DFT results

Within HSE06 hybrid DFT, Cu3Au-type Pt$_{3}$Sn(111) (film 4.6 angstroms in thickness) is found to have a density of states N(E) averaged over approximately E$_{F}$ ± 0.2 eV of 0.871 states/eV per atom. The N$_\text{O}$ defect in Lu1 Mo1 O6 Ra2 (space group No. 139) (1/18 substitution) was studied in r2SCAN meta-GGA, where its unit cell dimension a equals 5.941 angstrom, its c-axis length equals 8.454 angstrom, its average distance from the impurity site to the 2 nearest atoms equals 2.061 angstrom and its volumetric strain based on volume per atom equals 0.491 %. In4AsSb3 (space group I-42m) was studied in DFT (PBEsol), where its VRH shear modulus G equals 21.53 GPa, its VRH Young's modulus equals 55.81 GPa, its C$_{11}$ equals 64.83 GPa, its C$_{12}$ equals 35.90 GPa, its C$_{13}$ equals 36.00 GPa and its C$_{33}$ equals 64.48 GPa. Within HSE06 hybrid DFT, Al1 N3 Sc2 (space group No. 59) is found to have a computed maximum gap around the Fermi energy of 1.464 eV and a computed energy separation between the highest filled and lowest empty states of 1.464 eV.